DFT results

Compound & Case & Theory & Remark & Result \\
\hline
the gas-phase reaction Al(acac)I2 → Al(acac)I + I & acac: acetylacetonate & rev-vdW-DF2//PBE0-D3(BJ) & not checked against measurements & reaction enthalpy at 298 K 341.0 kJ/mol \\
the gas-phase protolysis Rh(acac)(cod) + CH3OH → Rh(CH3O)(cod) + Hacac & Hacac: acetylacetone (enol), acac: acetylacetonate, cod: 1,5-cyclooctadiene & PW6B95-D3(BJ)//ωB97X-D3(BJ) & the same calculation in ωB97M-V missed its lab check on transition metals' reaction enthalpies & reaction enthalpy at 298 K 127.9 kJ/mol \\
gas-phase reaction ZnH(NEtMe) → ZnH2 + MeN=CHMe & - & PBE0-D3(BJ) & not checked against measurements & reaction enthalpy at 298 K 99.5 kJ/mol; reaction entropy at 298 K and 1 bar 139 J/(mol K) \\
the gas-phase reaction Hf(CH3O)3Cp + cyclo[OSiH2OSiH2] → Hf(OSiH2OSiH2(cyclo[CHCHCHCHCH]))(CH3O)3 & second reactant: a molecular model of a siloxane ring of two Si; surface modeled: silica & PW6B95-D3(BJ)//ωB97X-D3(BJ) & not checked against measurements & reaction enthalpy at 298 K -71.9 kJ/mol \\
gas-phase ligand-exchange reaction SiCl(CH$_3$)$_3$ + SiH$_2$Cl$_2$ → SiCl$_2$(CH$_3$)$_2$ + SiH$_2$ClCH$_3$ & - & r²SCAN-D4//ωB97X-D3(BJ) & not checked against measurements & reaction enthalpy at 298 K -12.9 kJ/mol \\
gas-phase reaction CH3CHCHN(CH3)CH3 → CH3CHCHNCH3 + CH3 & - & ωB97M-V//PBE0-D3(BJ) in PySCF & - & reaction enthalpy at 298 K 276.7 kJ/mol \\
gas-phase reaction Al(N(CH3)2)2(EtCp) → Al(cyclo[C(CH2)CHCHCHCH])(N(CH3)2)2 + CH3 & - & optB88-vdW//PBE0-D3(BJ) & not checked against measurements & reaction enthalpy at 298 K 286.9 kJ/mol \\
gas-phase reaction Al(EtCp)(CH3)2 → Al(CH3)2 + EtCp & - & PBE0-D3(BJ) & not checked against measurements & reaction enthalpy at 298 K 318.0 kJ/mol; reaction entropy at 298 K and 1 bar 186 J/(mol K) \\
gas-phase ligand exchange Mo(CH2CHCH2)Cp(CO)2 + Zn(C2H5)2 → Mo(C2H5)Cp(CO)2 + Zn(CH2CHCH2)(C2H5) & - & ωB97M-V//ωB97X-D3(BJ) & not checked against measurements & reaction enthalpy at 298 K 97.1 kJ/mol; Gibbs energy of reaction at 100 °C and 1 bar 89.3 kJ/mol; Gibbs energy of reaction at 200 °C and 1 bar 87.3 kJ/mol; Gibbs energy of reaction at 300 °C and 1 bar 85.3 kJ/mol; Gibbs energy of reaction at 400 °C and 1 bar 83.4 kJ/mol \\
the gas-phase protolysis Mo(CH2CHCH2)Cp(CO)2 + N2H4 → Mo(NH2NH)Cp(CO)2 + CH3CHCH2 & - & r²SCAN-D4//ωB97X-D3(BJ) & the same calculation in ωB97M-V missed its lab check on transition metals' reaction enthalpies & reaction enthalpy at 298 K 1.6 kJ/mol \\
the gas-phase ligand exchange GeCl4 + Si2H6 → GeHCl3 + SiH3SiH2Cl & - & ωB97M-V//ωB97X-D3(BJ) & not checked against measurements & reaction enthalpy at 298 K -26.9 kJ/mol; Gibbs energy of reaction at 100 °C and 1 bar -37.6 kJ/mol; Gibbs energy of reaction at 200 °C and 1 bar -40.4 kJ/mol; Gibbs energy of reaction at 300 °C and 1 bar -43.0 kJ/mol; Gibbs energy of reaction at 400 °C and 1 bar -45.6 kJ/mol \\
the gas-phase reaction Al(CH3)2Br → Al(CH3)Br + CH3 & - & ωB97M-V//PBE0-D3(BJ) & not checked against measurements & reaction enthalpy at 298 K 353.1 kJ/mol \\
the gas-phase reaction CH3CH2OH + Si(O)(OSiH3)3 → CH2CH2OH + Si(OH)(OSiH3)3 & second reactant: a molecular model of a non-bridging oxygen, which is an Si-O radical; surface modeled: silica & PW6B95-D3(BJ)//ωB97X-D3(BJ) & not checked against measurements & reaction enthalpy at 298 K -77.9 kJ/mol \\
gas-phase reaction GaMe2(iBu) → GaHMe2 + Me2C=CH2 & - & r²SCAN-D4//PBE0-D3(BJ) & not checked against measurements & reaction enthalpy at 298 K 93.9 kJ/mol \\
gas-phase reaction BH2(OMe) → BH + MeOH & - & PBE0-D3(BJ) & not checked against measurements & reaction enthalpy at 298 K 516.5 kJ/mol; reaction entropy at 298 K and 1 bar 143 J/(mol K) \\
gas-phase reaction Ge(OiPr)4 + HF → GeF(OiPr)3 + iPrOH & - & PBE0-D3(BJ) & not checked against measurements & reaction enthalpy at 298 K -19.0 kJ/mol; reaction entropy at 298 K and 1 bar 59 J/(mol K) \\
insertion reaction SiHCl$_3$ + SiH$_2$ → SiH$_2$ClSiHCl$_2$ in the gas phase & - & CCSD(T)//ωB97X-D3(BJ) & - & reaction enthalpy at 298 K -211.6 kJ/mol \\
gas-phase reaction BiCl3 + H2O → BiCl2(OH) + HCl & - & r²SCAN-D4//PBE0-D3(BJ) & not checked against measurements & reaction enthalpy at 298 K 55.2 kJ/mol \\
gas-phase reaction Ir(EtCp)(cod) → Ir(EtCp) + cod & cod: 1,5-cyclooctadiene & PBE0-D3(BJ) & not checked against measurements & reaction enthalpy at 298 K 501.1 kJ/mol; reaction entropy at 298 K and 1 bar 242 J/(mol K) \\
the gas-phase reaction Ru(C2H5)Cp(CO)2 + Si(OH)(OSiH3)3 → RuCp(OH)(CO)2 + Si(OSiH3)3(CH2CH3) & second reactant: a molecular model of a lone silanol; surface modeled: silica & r²SCAN-D4//ωB97X-D3(BJ) & not checked against measurements & reaction enthalpy at 298 K 127.9 kJ/mol \\
gas-phase protolysis Pt(acac)2 + HI → Pt(acac)I + Hacac & Hacac: acetylacetone (enol), acac: acetylacetonate & PBE0-D3(BJ)//ωB97X-D3(BJ) & the same calculation in ωB97M-V missed its lab check on transition metals' reaction enthalpies & reaction enthalpy at 298 K 69.7 kJ/mol \\
gas-phase reaction SiCl3OC(CH3)(CHC(CH3)(O)) → SiCl3OC(CH3)(CHC(CH2)(O)) + H & - & r²SCAN-D4//PBE0-D3(BJ) & not checked against measurements & reaction enthalpy at 298 K 363.1 kJ/mol \\
gas-phase reaction MoO2I2 + H2 → MoO2HI + HI & - & r²SCAN-D4//PBE0-D3(BJ) & not checked against measurements & reaction enthalpy at 298 K 139.3 kJ/mol \\
gas-phase reaction WO2Cl2 → WOCl2 + O & - & PBE0-D3(BJ) & not checked against measurements; a ground state's spin is unsure & reaction enthalpy at 298 K 659.9 kJ/mol; reaction entropy at 298 K and 1 bar 160 J/(mol K) \\
gas-phase reaction AlH(CH3)F → AlHF + CH3 & - & ωB97M-V//PBE0-D3(BJ) & not checked against measurements & reaction enthalpy at 298 K 357.8 kJ/mol \\
gas-phase reaction Ir(Me-amd)(CO)2 + H2 → IrH(CO)2 + HMe-amd & Me-amd: N,N'-dimethylacetamidinato & ωB97M(2)//PBE0-D3(BJ) & not checked against measurements & reaction enthalpy at 298 K 188.9 kJ/mol \\
the gas-phase ligand exchange Al(C2H5)3 + AlH3 → AlH(C2H5)2 + AlH2(C2H5) & - & ωB97M-V//ωB97X-D3(BJ) & not checked against measurements & reaction enthalpy at 298 K 0.2 kJ/mol; Gibbs energy of reaction at 100 °C and 1 bar -13.0 kJ/mol; Gibbs energy of reaction at 200 °C and 1 bar -17.1 kJ/mol; Gibbs energy of reaction at 300 °C and 1 bar -21.2 kJ/mol; Gibbs energy of reaction at 400 °C and 1 bar -25.4 kJ/mol \\
the gas-phase reaction WF6 + cyclo[OSiH2OSiH2OSiH2OSiH2] → W(OSiH2OSiH2OSiH2OSiH2F)F5 & second reactant: a molecular model of a siloxane ring of four Si; surface modeled: silica & r²SCAN-D4//ωB97X-D3(BJ) & not checked against measurements & reaction enthalpy at 298 K -54.0 kJ/mol \\
gas-phase reaction Rh(acac) + H$_2$ → RhH$_2$(acac) & acac: acetylacetonate & PW6B95-D3(BJ)//ωB97X-D3(BJ) & the same calculation in ωB97M-V missed its lab check on transition metals' reaction enthalpies; a ground state's spin is unsure; a species has a lower, rearranged form & reaction enthalpy at 298 K -65.9 kJ/mol \\
gas-phase ligand-exchange reaction MoCl$_5$ + Si$_2$H$_6$ → MoHCl$_4$ + SiH$_3$SiH$_2$Cl & - & PW6B95-D3(BJ)//ωB97X-D3(BJ) & not checked against measurements & reaction enthalpy at 298 K -24.5 kJ/mol \\
gas-phase reaction Al(iPr-amd)Cl2 → Al(CH3)Cl2 + CH3CH(CH3)NC(CH3)NCHCH3 & iPr-amd: N,N'-diisopropylacetamidinate & RPBE//PBE0-D3(BJ) & not checked against measurements & reaction enthalpy at 298 K 205.5 kJ/mol \\
gas-phase reaction ZrBr4 → ZrBr3 + Br & - & r²SCAN-D4//PBE0-D3(BJ) & not checked against measurements & reaction enthalpy at 298 K 413.0 kJ/mol \\